First-principles data

According to BLYP, NaIn2Cl3 [Immm] (remark: doubtful: it relaxed to a cell whose proportions differ from the given one's by over 8%) has a conduction-band effective mass of 0.53 m0.
According to optB88-vdW, LaLuNb2S8 [I-4] has a conduction-band effective mass of 1.30 m0.
According to PBEsol+D3(BJ), Cu2POF5 [Imm2] has a conduction-band effective mass of 0.67 m0.
At the DFT (PBEsol) level, NaAgTe [F-43m] shows a conduction-band effective mass of 0.06 m0.
At the PBEsol+D3(BJ) level, SrSnSeO6 [P312] shows a conduction-band effective mass of 0.51 m0.
According to mTASK, CaSn2S3 [I4/mmm] has a conduction-band effective mass of 0.19 m0.
According to DFT (r2SCAN), Na2RbPS4 [I-42m] has a conduction-band effective mass of 0.74 m0.
According to TPSS, CaAl2S4 [Cccm] has a conduction-band effective mass of 0.72 m0.